DFT results

We ran r2SCAN meta-GGA on cubic Ca3Pt4Al4 in I-43m, #217 and found that its states at the Fermi level is 0.46 per eV per atom.